Computed values

| Formula | Symmetry | System | Method | Remark | Result |
|---|---|---|---|---|---|
| In3Ni2 | P-3m1 | (11-20)-plane biaxial strain: -1% | WC | - | density of states within about 0.2 eV of the Fermi level 0.340 states/eV per atom |
| 2H-VS2 | P63/mmc | - | BEEF-vdW | - | density of states within about 0.2 eV of the Fermi level 0.334 states/eV per atom; spin polarisation near the Fermi level -67.47 %; largest spin moment on one atom 0.923 μB |
| ordered Ge0.5Sn0.5VC | P3m1 | in the GeSi2C2Sn lattice | DFT-HSE06 | doubtful: the cells may be in different spin or electronic states, so their differences needn't come from the stated change | density of states within about 0.2 eV of the Fermi level 0.432 states/eV per atom |
| La3As2Bi | P-3m1 | - | HSEsol | - | density of states within about 0.2 eV of the Fermi level 0.112 states/eV per atom |